Simulation summary

With HSE06-D3(BJ)//r²SCAN+rVV10, we obtain for H2 adsorbed on methylated amorphous SiO2 (a model of SiOCH), with 2.8 Si-CH3 and 1.4 OH per nm², carrying the product of Mo(CO)6 → Mo(CO)5* + CO (slab cell with a surface area of 1.45 nm²) (remark: not checked against measurements; one patch of a glass that a learned potential made; the slab may have a lower form) an adsorption energy for molecular (undissociated) adsorption, negative if favorable of -0.12 eV.
Calculations on H2O adsorbed on a full inhibitor layer of 2,2,6,6-tetramethyl-3,5-heptanedione (enol) (bound by Hthd → C11H19O2* + ½ H2; 1.9 per nm²) on Ru(0001) (clean surface) (slab cell with a surface area of 1.57 nm²) with r²SCAN+rVV10 (remark: this method missed its lab check on layers' densities and losses; the reference surface relaxed to a lower form) yield an adsorption energy for molecular (undissociated) adsorption, negative if favorable of -1.38 eV.
With HSE06-D3(BJ)//r²SCAN+rVV10, we obtain for butylsilane adsorbed on a-HfO2 with an OH site density of 6.7 sites/nm² (slab cell with a surface area of 1.19 nm²) (remark: not checked against measurements; one patch of a glass that a learned potential made) an adsorption energy for molecular (undissociated) adsorption, negative if favorable of -1.05 eV.
With rev-vdW-DF2//r²SCAN+rVV10, we obtain for bis(acetylacetonato)dioxomolybdenum adsorbed on TiN (100), bare (slab cell with a surface area of 1.78 nm²) (remark: not checked against measurements; crowded by its periodic images; the adsorbed molecule has a nearly broken bond) an adsorption energy for molecular (undissociated) adsorption, negative if favorable of -4.64 eV.
With optB88-vdW//r²SCAN+rVV10, we obtain for pentakis(dimethylamido)tantalum adsorbed on a full inhibitor layer of aniline (bound by aniline → C6H6N* + ½ H2; 5.4 per nm²), less one molecule per cell, on Cu(111) (clean surface) (slab cell with a surface area of 1.48 nm²) (remark: not checked against measurements) an adsorption energy for molecular (undissociated) adsorption, negative if favorable of -0.88 eV.
Calculations on (cyclopentadienyl)tris(dimethylamido)zirconium adsorbed on a full inhibitor layer of (dimethylamino)trimethylsilane (bound by SiMe3(NMe2) → SiC5H14N* + ½ H2; 2.0 per nm²) on W(110) (clean surface) (slab cell with a surface area of 1.48 nm²) with optB88-vdW//r²SCAN+rVV10 (remark: not checked against measurements) yield an adsorption energy for molecular (undissociated) adsorption, negative if favorable of -0.99 eV.
Calculations on H2 adsorbed on β-Si3N4(0001) with 6.0 OH and 6.0 NH per nm², carrying the product of O-H* + MoCp2H2 → O-MoH(C5H5)2* + H2 (slab cell with a surface area of 1.50 nm²) with optB88-vdW//r²SCAN+rVV10 (remark: not checked against measurements; the slab has a lower form) yield an adsorption energy for molecular (undissociated) adsorption, negative if favorable of -0.10 eV.
Calculations on MoCl5 adsorbed on a full inhibitor layer of butyltrihydroxysilane (bound by Si(nBu)(OH)3 → SiC4H11O3* + ½ H2; 5.2 per nm²) on Mo(110) (clean surface) (slab cell with a surface area of 1.54 nm²) with r²SCAN+rVV10 (remark: not checked against measurements; the adsorbed precursor is ionized, so this holds only at about one per cell; the reference layer relaxed to a lower form) yield an adsorption energy for molecular (undissociated) adsorption, negative if favorable of -1.73 eV.
With r²SCAN+rVV10, we obtain for bis(ethylbenzene)molybdenum adsorbed on amorphous Al2O3 with no terminating surface groups (slab cell with a surface area of 1.11 nm²) (remark: crowded by its periodic images; includes a rearrangement of the surface; one patch of a glass that a learned potential made) an adsorption energy for molecular (undissociated) adsorption, negative if favorable of -1.73 eV.